Calculated properties

crystal & symmetry & system & theory & remark & density of states within about 0.4 eV of the Fermi level [states/eV per atom] \\
\hline
TiSbTe & C2/m & neutral titanium-on-tellurium antisite, supercell of 30 atoms & TM & doubtful: the average over energy may be far from the value at the Fermi level itself, and can even change the other way & 0.495 \\